Simulation summary

| Crystal | System | Theory | Remark | Electron work function (EWF) with adsorbate [eV] |
|---|---|---|---|---|
| W(110) (clean surface) | intact adsorbed EtI, adsorbate coverage of 0.88 per nm² | r2SCAN on r2SCAN+rVV10 geometries | at best metastable, as a reacted form is lower | 3.95 |
| bare TiN(100) surface | intact adsorbed SiMe2Cl2, adsorbate coverage of 0.86 per nm² | r2SCAN on r2SCAN+rVV10 geometries | partly dissociated, with a bond stretched by over 18%; at best metastable, as a reacted form is lower | 3.28 |
| Ta(110) (clean surface) | adsorbed atomic O, adsorbate coverage of 0.81 per nm² | r2SCAN on r2SCAN+rVV10 geometries | - | 4.77 |
| Ru(0001) with a quarter monolayer of atomic oxygen adsorbed at hcp hollows in a (2×2) arrangement | intact adsorbed C2H2, adsorbate coverage of 0.99 per nm² | r2SCAN on r2SCAN+rVV10 geometries | - | 4.91 |